Computed values

We ran r²SCAN on the (105) surface of CaFe2As2 [I4/mmm] and found that its γ_surf is 0.69 J/m^2.
When Nb₄Rh₁₇Te₄ [#21] is calculated with r²SCAN, the mass per unit volume is 10.08 g/cc, the ΔE vs. competing phases is 42 meV/atom, the cohesive energy of the solid is 5.58 eV atom⁻¹ and the Fermi-level density of states is 0.58 per eV per atom.
When the (110) surface of Ca₃Mg₈Rh₄ [#225] is calculated with r²SCAN, the γ_surf is 1.01 J/m^2.
When Sc₂Hf₂TaSi₃ [#63] is calculated with GGA-PBEsol, the net magnetization is 0.00 μB per atom.
When the (116) surface of MgGeP2 [I-42d] is calculated with r²SCAN+rVV10, the γ_surf is 1.01 J/m^2.
When Sr₅Ga₆O₁₄ [#14] is calculated with r²SCAN, the incompressibility is 97 GPa.
We ran HSE on La₂(CO₃)₃ [#167] and found that its E_form is -2.30 eV atom⁻¹. Experimentally, La2(CO3)3 (phase not stated) has a formation enthalpy of -750.9 kcal/mol (298 K).
We ran r²SCAN+rVV10 on Zn₅In₄As₄Te₅ [#44] and found that its donor level depth EC − ED (hydrogenic model) is 6.0 meV, its effective Bohr radius of a hydrogenic donor is 96.4 angstrom and its total (electronic + ionic) dielectric constant ε0 for screening of a point charge is 12.4.